Computed values

| Compound | Symmetry | Case | Method | Remark | Result |
|---|---|---|---|---|---|
| a-SiO2 surface at a coverage of 4.1 OH/nm² | - | band of the symmetric Si-Cl stretch of Cl bonded to Si (one mode per cell) at the reacting site before the step O-H* + O-SiCl3* → (O)2SiCl2* + HCl (earlier: SiCl4 binds at O-H and loses Cl as HCl), 1.5 nm² surface cell | DFT (PBEsol) | such values missed their lab check in r2SCAN+rVV10; one small patch, and a learned potential made the glass; less sure, as it couples to atoms that were held | harmonic normal-mode frequency 448 cm^-1 |
| monoclinic HfO2 | P21/c | Ca on Hf's site next to a vacancy of O, on the O site with 3 Hf neighbours at a mean 2.08 Å, net spin 0 μB at charge +2 and 1 μB at charge +1, in a metastable form at charge +2 | HISS + one-dimensional multiphonon theory with HSE06 coupling | may be a broken-symmetry spin state; one charge is never the lowest (negative U); the host also self-traps holes; from an extrapolated curve; such values missed their lab check badly, and real capture can be far faster | σ_p(T = 300 K) for direct multiphonon capture of a hole at a defect of charge +1 1.8e-17 cm² |